DFT results

Bi2Mn3Ba2O2 (#139) by r²SCAN -> mean Bader effective charge QB of Ba 1.42 e, mean Bader effective charge QB of Mn 0.84 e, mean Bader effective charge QB of Bi -1.25 e, mean Bader effective charge QB of O -1.44 e
Mo4WNb (#65) by r²SCAN -> mean Bader effective charge QB of Nb 0.74 e, mean Bader effective charge QB of W -0.31 e, mean Bader effective charge QB of Mo -0.11 e
C14H14ClN3O (#2) by r2SCAN+rVV10 -> mean Bader effective charge QB of C 0.26 e, mean Bader effective charge QB of H 0.14 e, mean Bader effective charge QB of O -1.26 e, mean Bader effective charge QB of N -1.34 e, mean Bader effective charge QB of Cl -0.26 e
AgAsSe2 (#99) by r²SCAN -> mean Bader effective charge QB of Ag 0.39 e, mean Bader effective charge QB of As 0.51 e, mean Bader effective charge QB of Se -0.45 e
Al4Ga5 (#139) by r²SCAN -> mean Bader effective charge QB of Ga -0.41 e, mean Bader effective charge QB of Al 0.51 e
CuNi4Y2As3 (#115) by r²SCAN -> mean Bader effective charge QB of Y 1.76 e, mean Bader effective charge QB of Ni -0.26 e, mean Bader effective charge QB of Cu -0.18 e, mean Bader effective charge QB of As -0.77 e
Zr3GeP (Cmcm) by r²SCAN -> mean Bader effective charge QB of Zr 1.29 e, mean Bader effective charge QB of Ge -1.83 e, mean Bader effective charge QB of P -2.05 e
WYO4Br (#2) by r²SCAN -> mean Bader effective charge QB of Y 2.30 e, mean Bader effective charge QB of W 3.01 e, mean Bader effective charge QB of O -1.15 e, mean Bader effective charge QB of Br -0.72 e
InKFr2As2 (#72) by r2SCAN+rVV10 -> mean Bader effective charge QB of Fr 0.69 e, mean Bader effective charge QB of K 0.72 e, mean Bader effective charge QB of In 0.64 e, mean Bader effective charge QB of As -1.37 e
La2IrO5 (I4/m) by r²SCAN -> mean Bader effective charge QB of La 2.18 e, mean Bader effective charge QB of Ir 1.51 e, mean Bader effective charge QB of O -1.18 e
C17H10Br2F2N6 (#11) by r2SCAN+rVV10 -> mean Bader effective charge QB of C 0.21 e, mean Bader effective charge QB of H 0.10 e, mean Bader effective charge QB of N -0.51 e, mean Bader effective charge QB of Br -0.09 e, mean Bader effective charge QB of F -0.67 e
Ag3Er2CsTe5 (#63) by r2SCAN+rVV10 -> mean Bader effective charge QB of Cs 0.77 e, mean Bader effective charge QB of Ag 0.12 e, mean Bader effective charge QB of Er 1.79 e, mean Bader effective charge QB of Te -0.95 e